Within DFT-r2SCAN, AsF$_6$Rb (#148) is found to have an elastic constant (C15) of -0.9 GPa.
Within DFT-r2SCAN, BaInMg$_2$ (#129) is found to have an absorption of a small sphere in water (400 to 700 nm) of 24 μm²/μm³ and an absorption of a small sphere in water (700 to 1350 nm) of 5.1 μm²/μm³.